| Formula | Space group | System | Functional | Remark | Highest-frequency Γ mode without LO–TO splitting [cm-1] |
|---|---|---|---|---|---|
| BaCaS2 (barium calcium sulfide) | P63/mmc, No. 194 | - | PBEsol | without LO-TO splitting | 307 |
| CsNaSe (cesium sodium selenide) | P4/nmm, No. 129 | using the RbNaSe cell parameters | GAM | without LO-TO splitting | 189 |